Calculations on δ-Sb$_2$Te with DFT-LDA (remark: doubtful) yield a density of states within about 0.2 eV of the Fermi level of 0.080 states/eV per atom. Calculations on ZrPt$_6$Si$_6$ [P6/mmm] with MACE-MPA-0 (machine-learned potential) yield a volume of 15.6 Å³/atom. With GGA-PBE, we obtain for Ba$_2$MnHgS$_4$ [P4/mmm] a formation energy of -1.22 eV/atom. Calculations on SnSi$_3$O$_8$ [Immm] with r2SCAN+D3(BJ) yield a volume of 8.8 Å³/atom.